Calculated properties

Crystal & System & Method & Remark & Mean energy change per solute atom on segregation from its lowest-energy site in bulk NiAl (negative if trapped) [eV] \\
\hline
Cl solute at the 52.2° asymmetric Σ75 (3 4̄ 0)/(2 1̄1 10) boundary in NiAl (CsCl structure) & lowest-energy solute arrangement identified, 3.25 per nm² & r2SCAN & not checked against measurements; the solute changed the boundary's structure; a lower structure may exist & -5.86 \\